Calculated properties

A neutral tellurium-site vacancy (VTe) (site 1 of 2) in monoclinic Y4SnPTe2 (P2/m, #10) (32-atom cell, chemical potentials of the pure elements) was studied in r2SCAN+SOC (remark: doubtful: it includes the strain energy of another functional's geometry), where its formation enthalpy equals 4.29 eV.